[DFT-r2SCAN] P grain-boundary diffusion in the Σ = 11 (113)[11̄0] symmetric tilt GB of FCC Rh (remark: this method missed its lab check): segregation energy from its most stable site in bulk Rh (negative if bound) = -0.78 eV